r²SCAN gives EuGaO2Cl [C2/m] an energy of formation of -2.51 eV/atom.
PBE gives W5P4 [No. 87] an energy of formation of -0.35 eV/atom.
r²SCAN gives KFe4S5 [No. 12] an energy of formation of -0.76 eV/atom.
rev-vdW-DF2 predicts that LiSnP [No. 166] has an energy of formation of -0.40 eV/atom.
HSE06 gives PbPdF6 [R-3m] an energy of formation of -1.78 eV/atom.
r²SCAN gives Rb3P [No. 194] an energy of formation of -0.28 eV/atom.
r2SCAN+U+rVV10 gives Tl3CrCl5 [No. 63] an energy of formation of -1.18 eV/atom.
rev-vdW-DF2 predicts that Li2Ba2YN3 [No. 156] has an energy of formation of -0.80 eV/atom.
r2SCAN+U gives Ca7Fe2O9 [No. 164] an energy of formation of -2.86 eV/atom.
In experiments on LaAlO3 (R-3c), the formation enthalpy is -1801.6 kJ/mol, or -3.7345 eV/atom (perovskite, 298 K). r2SCANh predicts that rhombohedral LaAlO3 [No. 167] has an energy of formation of -3.65 eV/atom.
PBE gives Zr2Be [I4/mmm] an energy of formation of 0.00 eV/atom.
r2SCAN+rVV10 predicts that NO3I [No. 2] has an energy of formation of -0.12 eV/atom.
r2SCAN+rVV10 gives Pb2AlBr7 [No. 1] an energy of formation of -1.07 eV/atom.
r2SCANh predicts that Li2BeO2 [No. 122] has an energy of formation of -2.41 eV/atom.
r2SCAN+rVV10 predicts that Cs2Ta(O2)F5 [No. 1] has an energy of formation of -3.00 eV/atom.
r²SCAN gives CaGeSi [No. 156] an energy of formation of -0.46 eV/atom.
r2SCAN+rVV10 gives Pd5Cl14 [No. 2] an energy of formation of -0.66 eV/atom.
r2SCAN+rVV10 predicts that Na3Mo2Br9 [P-62m] has an energy of formation of -1.15 eV/atom.
r2SCAN+rVV10 gives Cs6AgSbTe [Imm2] an energy of formation of -0.59 eV/atom.
r²SCAN gives Mn2RhPt [No. 139] an energy of formation of -0.60 eV/atom.
r²SCAN gives YbBi2O4I [No. 123] an energy of formation of -1.95 eV/atom.
PBE predicts that LiTiOsSi [F-43m] has an energy of formation of -0.50 eV/atom.
r2SCAN+rVV10 gives RbAlSe2 [No. 119] an energy of formation of -1.28 eV/atom.
r²SCAN gives Ni2Al2Si [No. 164] an energy of formation of -0.55 eV/atom.
r2SCAN+rVV10 predicts that Ba5PHF8 [P4mm] has an energy of formation of -3.55 eV/atom.
r2SCAN+U gives Al2CrI2Cl8 [No. 12] an energy of formation of -1.37 eV/atom.
r2SCAN+U gives NaBaVO4 [No. 2] an energy of formation of -2.76 eV/atom.
PBE predicts that Ca5Ir9B2Sb2 [No. 187] has an energy of formation of -0.55 eV/atom.
r²SCAN gives Sr2TiTaO6 [No. 87] an energy of formation of -3.34 eV/atom.
r2SCAN+rVV10 predicts that CuMnF4 [No. 12] has an energy of formation of -2.40 eV/atom.
r2SCAN+rVV10 gives MnNi2P2 [No. 115] an energy of formation of -0.39 eV/atom.
r2SCAN+rVV10 gives CsKS3 [No. 36] an energy of formation of -1.00 eV/atom.